Simulation summary

compound & space group & functional & electron mass 8° off the a-axis [mₑ] & m$_{e}$* at 8° from the ab-plane normal [mₑ] & m$_{e}$*[010] [mₑ] \\
\hline
CsTc3Se4Br2 & P21/c & r²SCAN+rVV10 & 0.87 & 1.4 & 33 \\